* LiZrIrGe in F-43m, #216: PET-MAD-S 1.6 (machine-learned potential) bulk modulus 148 GPa
* KTlSn<sub>2</sub>Br<sub>6</sub> in R3, #146: PET-OMat-S (machine-learned potential) bulk modulus 5 GPa
* ordered Mg<sub>0.5</sub>Zn<sub>0.5</sub>BeSe<sub>2</sub> in P-42m, #111: DFT (PBEsol) bulk modulus 66 GPa
* trigonal potassium hexahydridosilicate: DFT (PBEsol) bulk modulus 21 GPa